Computed values

With PBE+D3, we obtain for V_Ga^{×} (site 2 of 2) in ordered In0.5Ga0.5As (space group Amm2) (32-atom cell) a calculated energy gap between occupied and unoccupied states of 0.000 eV.
With DFT-LDA, we obtain for V_F^{×} in AlPbS2F (space group P4/mmm) (30-atom cell) a calculated energy gap between occupied and unoccupied states of 0.000 eV.
Calculations on BiSb3SeTe5 (space group Cm) with HSE06@PBE yield a calculated energy gap between occupied and unoccupied states of 0.038 eV.
Calculations on V_Ge^{×} (next to 2 Ge and 2 Si) in ordered Si0.5Ge0.25Sn0.25 (space group Cm) (36-atom cell) with GGA-PBE yield a calculated energy gap between occupied and unoccupied states of 0.000 eV.
With GGA-PBEsol, we obtain for NiPtF4 (space group Cmmm) a calculated energy gap between occupied and unoccupied states of 0.141 eV.
Calculations on P_Ga^{×} in ordered In0.25Ga0.25Al0.5P (space group R3m) (32-atom cell) with revPBE+D3(BJ) yield a calculated energy gap between occupied and unoccupied states of 0.000 eV.
With RPBE, we obtain for Ta_Nb^{×} (site 1 of 3) in ordered Ta0.25Nb0.75N (space group Pmm2) (32-atom cell) a calculated energy gap between occupied and unoccupied states of 0.000 eV.
With GGA-PBE, we obtain for F_O (site 3 of 8) in CuLiPO4 (space group P-1) (1 in 16) a calculated energy gap between occupied and unoccupied states of 0.000 eV.